Calculated properties

| compound | space group | case | functional | remark | surface energy [J/m^2] |
|---|---|---|---|---|---|
| zincblende BAs(110) surface | - | d_slab = 10.2 Å | PET-MAD-S 1.6 (machine-learned potential) | - | 1.6 |
| monoclinic nickel aluminum antimonide (Ni3Al2Sb2) | Cm, no. 8 | (010) surface, d_slab = 7.9 Å | DFT-r2SCAN | doubtful: it includes the strain energy of another functional's geometry | 1.2 |
| tetragonal ordered Cd0.5Zn0.5Te(110) surface | I-42d, no. 122 | d_slab = 11.1 Å | PBE+D3(BJ) | - | 0.4 |
| cubic sodium platinum hydride (Na2PtH6) | Fm-3m, no. 225 | (110) surface, d_slab = 10.2 Å | DFT-r2SCAN | - | 0.3 |
| Li5NCl2 | R-3m | (11-20) surface, 3.6 Å film | r²SCAN+D3(BJ) | - | 0.6 |
| B2 PdCu | Pm-3m | (110) surface, 18.8 Å film | DFT-PBE | doubtful: it includes the strain energy of another functional's geometry | 1.5 |
| tetragonal molybdenum arsenide (MoAs2) | I4/mmm, no. 139 | (100) surface, d_slab = 8.4 Å | MACE-MPA-0 (machine-learned potential) | - | 0.8 |
| rhombohedral gallium aluminum oxide (GaAlO3) | R-3, no. 148 | (0001) surface, d_slab = 17.7 Å | DFT-PBEsol | - | 1.1 |